{"compound": "Ga7Rh6Ni6Ca5", "space_group": "R-3m", "method": "r²SCAN", "rigidity modulus [GPa]": 57, "Young's modulus E [GPa]": 148}
{"compound": "W2VAlO10", "space_group": "P-4", "method": "r²SCAN", "rigidity modulus [GPa]": 41, "Young's modulus E [GPa]": 91}
{"compound": "Na2SeS4", "space_group": "P21/c", "method": "r2SCAN+rVV10", "rigidity modulus [GPa]": 5, "Young's modulus E [GPa]": 14}
{"compound": "GeV2O7", "space_group": "Pa-3", "method": "r2SCAN+U", "rigidity modulus [GPa]": 42, "Young's modulus E [GPa]": 102}